Simulation summary

SCAN gives ordered PbZr$_{0.5}$Ti$_{0.5}$O$_{3}$ (Pmm2, No. 25) ((001)-plane biaxial strain: +1%) a volume of 14 Å^3/atom.